Compound & Symmetry & System & Theory & Remark & Result \\
\hline
bare Ru(0001) surface & - & band of the symmetric Ru-Mo stretch of Mo bonded to three Cl and four Ru (mixed with the motion of the slab's own bonds; Mo-Cl stretch of Cl bonded to Mo and Ru; one mode per cell) at the reacting site after the step MoCl4* → MoCl3* + Cl* (earlier: MoCl5 dissociates at its bond to Cl), cell area 1.0 nm² & rev-vdW-DF2 & such values missed their lab check in r2SCAN+rVV10; the product may have lower forms & vibrational frequency in the harmonic approximation 301 1/cm \\
InN (10-10) surface, otherwise clean & - & reaction Al(CH3)2* → AlCH3* + CH3* (decomposition of an adsorbed fragment; the group's CH3 moves to a surface In atom that is three or more bonds from its site, and its Al atom bonds to a surface N atom that is two bonds from its site) at two bonded surface atoms (In-H and N-Al(CH3)2), 1.61 nm² surface cell & transition-state theory on rev-vdW-DF2//r2SCAN+rVV10 & r2SCAN+rVV10 missed its lab check on barriers & base-10 logarithm of the rate constant (s⁻¹) at 400 °C, with an intermediate as the initial state 11.4; base-10 logarithm of the rate constant (s⁻¹) at 550 °C, with an intermediate as the initial state 11.6; base-10 logarithm of the rate constant (s⁻¹) at 700 °C, with an intermediate as the initial state 11.7 \\
Hf–O bond cleavage in Hf(OH)3-OHf(OH)3 (a cluster model of HfO2) by HF in aqueous solution & - & plus 4 explicit H2O, etchant conc. 1 M, route beginning with attachment of the incoming group to the metal & ωB97M-V/SMD//B3LYP-D4 & this method missed its lab check; the metal has fewer neighbors than in many solids, so may react far more easily than its film; the metal may hold too few waters; ωB97M-V's barriers on metals are below measured ones; forms with a further bridge, which can be much lower, were left out & gas-phase electronic contribution to ΔG‡ at 25 °C 73.9 kJ/mol; continuum solvation contribution to ΔG‡ at 25 °C -3.4 kJ/mol; zero-point energy contribution to the Gibbs free energy of activation at 25 °C -15.0 kJ/mol; thermal enthalpy part of the Gibbs energy barrier at 25 °C -1.4 kJ/mol; −TΔS contribution to ΔG‡ at 25 °C 1.2 kJ/mol \\
an O vacancy near the interface of SiO2 on the polar faces of 4H-SiC (model 4) & - & 5.1 Å into the amorphous SiO2 from interface 1, the Si face, (0001), of 4H-SiC against SiO2, total charge 0, reaction: Si-Si + a free H atom → Si• + H-Si, or a bridge of H & r2SCAN+rVV10 & one path at one site in one model; may include a change elsewhere in the stack; not checked against measurements & saddle-point energy relative to the neutral site and a free H atom -0.10 eV; product-state energy relative to the neutral site and a H atom in vacuum -2.46 eV \\
AuAl & P21/m, #11 & rearranged defect that replaces one Al with Cl, lattice parameter β = 92 deg & r2SCAN + defect scattering theory & not checked against measurements; less reliable, as a host atom has left its site & direction-averaged residual resistivity per atomic percent in the dilute limit 29.8 μΩ cm per at.%; dρ_0,a/dc (c → 0) 40.3 μΩ cm per at.%; dilute-limit defect resistivity per at.% for current along b 32.1 μΩ cm per at.%; out-of-plane (c-axis) residual resistivity per at.%, dilute limit 16.9 μΩ cm per at.% \\
the reaction WO2Cl2(g) + 1/4 (CH3)3CNH2(g) → W(s) + CO2(g) + 2 HCl(g) + 1/4 NH3(g) & - & - & rev-vdW-DF2 & this method missed its lab check, putting depositions too far uphill & ΔE_elec of reaction 2.12 eV; Gibbs free energy of reaction at 200 °C and 1 bar partial pressure of each gas 0.74 eV; Gibbs free energy of reaction at 300 °C and 1 bar partial pressure of each gas 0.49 eV; Gibbs free energy of reaction at 400 °C and 1 bar partial pressure of each gas 0.24 eV \\
alpha-alumina & - & substitutional Zn impurity at the Al site complexed with a substitutional Mg impurity at the Al site, charge 0, spin 1, about C1 symmetry, nucleus: O with 2 Al at 1.84 to 1.94 Å, 1 Zn at 1.93 Å and 1 Mg at 2.06 Å, 2.92 Å from the atom with the most spin & PBEsol on HSE06 geometries & - & ¹⁷O isotropic hyperfine coupling constant -6.97 MHz; anisotropic ¹⁷O hyperfine coupling constant b (A∥ = a + 2b) -20.0 MHz; ¹⁷O nuclear quadrupole coupling e²Qq/h -6.15 MHz; N↑ − N↓ in the atom's Voronoi cell 0.253 electrons \\
hexagonal InN (P63mc) in which Se substitutes for 1.39% of the N (dopant concentration 4.5×10²⁰ cm⁻³) & - & periodically repeated neutral dopants, lattice constants fixed at the undoped r2SCAN values, no SOC & LAK on r2SCAN geometries & not checked against measurements & doping-induced valence band edge shift (aligned at the host cores) -0.020 eV; valence-band-edge spectral weight after doping 99 %; fraction of the valence band edge state on selenium 0.4 %; CBM shift upon doping, with host-core alignment -0.004 eV; retained spectral weight at the conduction band minimum (CBM) 99 %; proportion of the CBM wavefunction residing on Se 0.4 % \\
aqueous cleavage of the Hf-N bond of Hf(NH2)3-NHHf(NH2)3 (a cluster model of a nitrogen-rich nitride of Hf) by F⁻ & - & plus 3 explicit H2O, etchant conc. 1 M, route beginning with attachment of the incoming group to the metal & ωB97M-V/SMD//B3LYP-D4 & this method missed its lab check; another path, with a much lower barrier, may be taken instead; the metal has fewer neighbors than in many solids, so may react far more easily than its film; the metal may hold too few waters; ωB97M-V's barriers on metals are below measured ones; forms with a further bridge, which can be much lower, were left out & maximum Gibbs energy rise from the reactants or any minimum to a later transition state at 25 °C 56.0 kJ/mol; decadic logarithm of the Eyring–Polanyi rate per bond in s⁻¹ at 25 °C with etchant at 1 mol dm⁻³ 3.0 \\
W substituting for Ni at the Σ3 (111)[1-10] symmetric tilt grain boundary in CsCl-type NiAl & - & one solute atom per 0.57 nm² & RPBE & not checked against measurements & min E_seg vs. substitutional solute in bulk NiAl (E_seg < 0: segregation favored) -0.33 eV \\
clean GaAs(110) & - & reaction SbH3(g) → SbH2* + H* (dissociative adsorption; SbH2 goes to the Ga atom and H to the As atom) at two bonded surface atoms (bare Ga and bare As), 1.35 nm² cell & r2SCAN+rVV10 & - & formed Sb-Ga bond length in the final state (FS) 2.64 angstrom; formed H-As bond length in the final state (FS) 1.55 angstrom \\
lone Re ad-atom on Zn(0001) & - & - & r2SCAN+rVV10 & this method missed its lab check on barriers; functionals disagree on its spin & Ea for hopping along the fast-diffusion direction 0.861 eV \\